Computed values

We ran r2SCAN+D3(BJ) on Ca2SrBaO8 (No. 12) (remark: doubtful: the cell and its end members may not have kept one structure) and found that its ΔE_mix vs. C2/m SrCaO4 and C2/m BaCaO4 is 10.21 meV/atom.